At the transition-state theory on optB88-vdW//r²SCAN+rVV10 level, tetrakis(dimethylamido)zirconium adsorbed on a full inhibitor layer of acetic acid (bound by AcOH → C2H3O2* + ½ H2; 7.4 per nm²), less one molecule per cell, on bare W(110) (1.48 nm² cell, gas at 10 Pa) (remark: not checked against measurements; with estimated vibrations) shows a log10(θ) at adsorption-desorption equilibrium for the intact molecule, 250 °C, reactions ignored of -8.9.

According to B2GP-PLYP-D3(BJ)//ωB97X-D3(BJ), gaseous TaO(NH2)3 (name: triamidooxotantalum) (remark: not checked against measurements; the ion is at best metastable) has a VDE of the anion of 0.64 eV.

According to transition-state theory on r²SCAN+rVV10, the reaction O-H* + HfCl4 → O-HfCl3* + HCl on amorphous MoO3 with 4.1 × 10¹⁴ OH/cm² (model of Mo native oxide) (A = 1.46 nm², P = 10 Pa) (remark: not checked against measurements; one patch of a glass that a learned potential made) has an Arrhenius activation energy for desorption of the gaseous product at 250 °C of 0.52 eV, a log10 of the prefactor of desorption of the gaseous product in s⁻¹ at 250 °C of 15.6 and a base-10 logarithm of the product desorption rate constant in s⁻¹ at 250 °C of 10.5.

At the r²SCAN level, an In atom (neighbours O at 2.09, 2.10, 2.19, 2.22, 2.32 and 2.62 Å; nearest metal Zn at 2.98 Å; 3.04 Å from the defect) at interstitial H (charge +1; as a hydroxyl; nearest metals In at 2.6 Å, In at 2.6 Å, In at 3.0 Å, Ga at 3.2 Å and In at 3.8 Å) in amorphous phase of In-Ga-Zn-O with 3:1:1 cation stoichiometry (remark: such values missed their lab check, which had only other elements; a learned potential made the glass) shows a ¹¹⁵In NQCC (C_Q) of 295 MHz and an EFG asymmetry parameter η of 0.57.

According to DD-r²SCAN, Na_Hf in monoclinic HfO2 (net spin moment: 1 μB for charge 0, 0 μB for charge -1, metastable defect configuration for charge -1) (remark: such values missed their lab check) has an Eem^vert (e⁻ capture, initial q = 0) of 2.80 eV and a vertical electron photoionization energy of the defect in charge state -1 of 6.13 eV.

According to r²SCAN, a V_Al-H_i pair in theta-Al2O3 (ground-state configuration in each charge state) (remark: not checked against measurements) has a lowest diagonal component of the elastic dipole tensor in its principal axes, for charge state -2 and a Fermi level at the valence band edge (positive if it swells the crystal) of -18.8 eV, a P2 (principal elastic dipole components ordered P1 ≤ P2 ≤ P3, positive = expansive), q = -2, EF = E_VBM of 1.9 eV and an elastic dipole tensor, max. principal value (q = -2, EF at VBM, > 0 for expansion) of 10.0 eV.

At the PBEsol ΔSCF on r²SCAN+rVV10 geometries level, a Mo atom (in ClMoO2; bonded to 2 O and Cl, and to Si of the surface) of the adsorbed product of the step Si-H* + MoO2Cl2 → Si-MoO2Cl* + HCl on H-terminated Si0.5Ge0.5(100)-(2×1) (one H per dimer atom) (adsorbate coverage of 0.82 per nm²) (remark: not checked against measurements; one random arrangement of the alloy; the product may have lower forms; less sure, as electrons probably drifted into a level that the hole pulls down; less sure for a transition metal in a compound) shows an EB(Mo 3d5/2) − EB(Mo 3d5/2, Mo bonded to 2 O and 2 Cl in MoO2Cl2 gas) of -4.29 eV.

At the transition-state theory on optB88-vdW//r²SCAN+rVV10 level, HfI4 adsorbed on clean (111) facet of Pt (1.07 nm² of surface per supercell) (remark: not checked against measurements; its electronic state is in doubt) shows an Arrhenius parameter Ea of molecular desorption at 250 °C of 3.51 eV, a log10 k_des (k_des in s⁻¹) for desorption of the intact molecule at 150 °C of -24.0, a log10 k_des (k_des in s⁻¹) for desorption of the intact molecule at 250 °C of -16.0, a log10 k_des (k_des in s⁻¹) for desorption of the intact molecule at 350 °C of -10.6 and a log10 k_des (k_des in s⁻¹) for desorption of the intact molecule at 450 °C of -6.7.